Lu<sub>2</sub>Zr<sub>2</sub>O<sub>7</sub> (lutetium zirconium oxide) [C2/m, no. 12], (1 1 0) face, film thickness 16.3 Å / HSE06 / theoretical direct gap E<sub>g</sub>,dir 5.007 eV
CsRbHCl [R3m], (11-20) surface, 6.8 Å film / PBEsol+D3(BJ) (remark: doubtful) / theoretical direct gap E<sub>g</sub>,dir 3.066 eV